When interstitial F next to interstitial F in α-quartz SiO2 (space group P3221) (charge -1, spin 1/2, about C1 symmetry, nucleus: O with 2 Si at 1.61 to 1.62 Å, 2.61 Å from the atom with the most spin) is calculated with HSE06 (remark: this charge is never the stable one; HSE06, which gave the structure, may spread the hole too far), the ¹⁷O hyperfine coupling (A_xx + A_yy + A_zz)/3 is -10.2 MHz, the axial component of the ¹⁷O hyperfine tensor, (A∥ − A_iso)/2 is -4.41 MHz, the ¹⁷O C_Q is -5.54 MHz, the η_EFG is 0.16, the net unpaired spin inside the atomic Voronoi polyhedron is 0.023 electrons and the PAW-sphere s spin population of the atom is 0.001 electrons.